BaInO5Ta (No. 15) was studied in PBEsol, where its electron effective mass equals 0.44 electron masses.
Within rev-vdW-DF2, SnGeHf2Br12 (C2/m) (remark: doubtful) is found to have an electron effective mass of 0.58 electron masses.
A sheet of HgHI (P1) (2 layers) was studied in rev-vdW-DF2, where its electron effective mass equals 0.29 electron masses.
Cs2Rb2AgAu3S2Se2 (P1) was studied in r²SCAN, where its electron effective mass equals 0.38 electron masses.
BiMg2N4Sb (No. 31) was studied in PBEsol, where its electron effective mass equals 0.58 electron masses.
Al3GaIn3N7 (No. 8) was studied in r²SCAN, where its electron effective mass equals 0.18 electron masses.
Y2Sc8AlGaN12 (Cm) was studied in r²SCAN (remark: doubtful), where its electron effective mass equals 0.30 electron masses.
A nanosheet of In2S3 (No. 36) (1-layer-thick film) was studied in HSEsol, where its electron effective mass equals 0.27 electron masses.